Computed values

At the PET-MAD-S 1.6 (machine-learned potential) level, chalcopyrite ZnGeP2 (I-42d) (-3% biaxial strain in the (001) plane) shows a strain energy of 14.21 meV per atom and a mean in-plane stress σ∥ (positive = tensile) of -3.956 GPa.
At the DFT-r2SCAN level, Ti4GaC2Bi (P-6m2) (+1.5% strain along [0001], no Poisson relaxation) shows a DOS within ~0.2 eV of EF of 0.456 states/eV per atom.